Computed values

Compound & Symmetry & Case & Method & Bulk modulus K [GPa] \\
\hline
MnFe$_{6}$Co & Amm2 & - & MEAM (force field) & 179 \\
Zr$_{3}$Nb$_{3}$Hg$_{2}$ & R32 & 1:1 superlattice & SevenNet-0 (machine-learned potential) & 107 \\